a-SbSe (atomic ratio Sb:Se = 17:83)
functional: r²SCAN+rVV10
mean Z*_Sb: 2.54 e
mean Z*_Se: -0.52 e

a-SbSe (atomic ratio Sb:Se = 26:74)
functional: r²SCAN+rVV10
mean Z*_Sb: 2.78 e
mean Z*_Se: -0.98 e

a-SbSe (atomic ratio Sb:Se = 34:66)
functional: r²SCAN+rVV10
mean Z*_Sb: 3.06 e
mean Z*_Se: -1.58 e